First-principles data

## MoVTiN3 in P-62c, no. 190
r2SCAN meta-GGA results
calculated band gap: 0.00 eV

## Mn3Pb2O8 in C2/m, no. 12
r²SCAN+U, with faces that a learned potential relaxed and DFT didn't results
formation energy of a 5 nm particle, from slabs that a learned potential relaxed and DFT didn't: -1.657 eV per atom

## HgAg2GeS4 in Pc, no. 7
r2SCAN meta-GGA results
hole mass in the heaviest direction: 1.60 mₑ
holes' distance to the next band at their edge: 0.03 eV
holes' least distance to the next band, among the states near their edge: 0.00 eV
distance from the holes' edge to the other spin's: 0.00 eV

## FeTaO4 in I41md
r²SCAN+U results
bulk modulus: 222 GPa

## inverse perovskite rubidium auride oxide
HSE06 hybrid DFT results
calculated band gap: 0.99 eV

## Ag9Ru10Zr5Sc10Si in I4, no. 79
r2SCAN meta-GGA results
magnetic moment: 0.00 μB per atom

## Cd5S5HCl in Pmn21, no. 31, (010) slab
band alignment in G0W0 (on r²SCAN's bands) results
remark: about 1.0 eV more on a face of like energy
ionisation energy by G0W0: 7.18 eV
electron affinity by G0W0 at the most stable face: 4.37 eV

## Ga7Zn3Ge3N13 in P63, no. 173, C atom occupying a N lattice site
a hydrogen-like model (on r²SCAN's band mass) results
remark: a hydrogen-like estimate
dopant acceptor level above the valence-band top: 0.13 eV
defect's deepest level, from the nearer band edge: 0.13 eV